PBE+D3(BJ) run on WSSe in P3m1 finished: formation energy per atom = -0.74 eV atom⁻¹
r²SCAN run on ordered LiTa0.5Nb0.5O3 in Fm-3m, P = 2.5 GPa finished: cell volume per atom = 12.0 Å^3/atom
PET-OMAD-S (machine-learned potential) run on Sc3C2I in P-3m1 finished: compression modulus = 97 GPa
GGA-PBE run on Ni4NdB4 in P4_2/n finished: formation energy per atom = -0.39 eV atom⁻¹